formula & symmetry & case & theory & remark & calculated band gap [eV] & measured \\
\hline
Co3NPt & No. 221 & biaxial ε_∥ = -1%, (001) plane & r²SCAN & - & 0.00 & - \\
HfN2Zn & No. 122 & biaxial ε_∥ = +2.4%, (001) plane & GW (G₀W₀@HSE06) & - & 3.44 & - \\
Li6BiSb & P4/mmm & - & ωB97X & - & 4.20 & - \\
C2InSnTi4 & No. 187 & - & LDA & - & 0.00 & - \\
Al4Cu5Hf & No. 123 & - & optB88-vdW & - & 0.00 & - \\
PdSi2Y & No. 166 & - & vdW-DF3-opt1 & - & 0.00 & - \\
PdRb2S2 & No. 71 & - & PBE0+SOC & - & 2.97 & - \\
SSeZr & No. 156 & under 3 GPa pressure & r²SCAN+D3(BJ) & - & 0.59 & SSeZr (P-3m1): band gap 1.46 eV (single crystal, n-type, approximate) \\
TaZrSi & Fmmm & - & GGA-PBEsol & doubtful: it relaxed to a cell whose proportions differ from the given one's by over 8% & 0.00 & - \\
LiFeSn2O6 & R3 & - & HSE & not the ground state & 3.68 & - \\
MgAg2SiS4 & I-42m & at 4 GPa & RS-DDH+SOC & - & 3.07 & - \\
LaAu2In2 & I4/mmm & - & HSE & - & 0.00 & - \\
B3As2Sb & I-4m2 & +2% biaxial strain in the (001) plane, other dimensions held & GW (G₀W₀@PBEsol) & - & 1.24 & - \\
CuHg2InTe4 & No. 8 & - & HISS & - & 0.77 & - \\
Cs2Ag2ZrS4 & C222 & - & DD-r²SCANH+SOC & - & 3.88 & - \\
epsilon-Fe2N-type tungsten hemicarbide & - & - & GGA-PBEsol & - & 0.00 & W2C (orthorhombic, Pbcn): band gap 0 eV (metallic, no gap) \\